DFT results

Task: estimate the GGA-PBEsol result for ThNi5 [P6/mmm].
Answer: lowest optical phonon at the zone centre (negative if imaginary) 65.07 cm⁻¹

Task: estimate the rigid-ion Morse (force field) result for Zr2TiSiO8 [I-4m2].
Answer: lowest optical phonon at the zone centre (negative if imaginary) 99.72 cm⁻¹

Q: What does PET-OMat-S (machine-learned potential) give for Cu1 Ni1 Ru2 [Cm, No. 8]?
A: The lowest optical phonon at the zone centre (negative if imaginary) is 119.6 cm⁻¹.

Q: What does GGA-PBEsol give for C2 Ta1 Ti1 [Pmmn, No. 59] (under +3% shear between [001] and [100])?
A: The lowest optical phonon at the zone centre (negative if imaginary) is 127.1 cm⁻¹.

Task: estimate the GGA-PBEsol result for Al1 Li3 [I4/mmm, No. 139].
Answer: lowest optical phonon at the zone centre (negative if imaginary) 187.6 cm⁻¹

Q: What does GGA-PBEsol give for Pb1 Sb2 Te4 [I-4m2, No. 119]?
A: The lowest optical phonon at the zone centre (negative if imaginary) is -67.27 cm⁻¹.

Task: estimate the GGA-PBEsol result for Li1 P1 Sr1 [P-62m, No. 189] (at the lattice parameters of LiBaP).
Answer: lowest optical phonon at the zone centre (negative if imaginary) 84.35 cm⁻¹ and mean electronic relative permittivity 8.255

Task: estimate the PET-MAD-S 1.6 (machine-learned potential) result for ordered Sc0.75Al0.25N [I4/mmm, No. 139].
Answer: lowest optical phonon at the zone centre (negative if imaginary) 62.41 cm⁻¹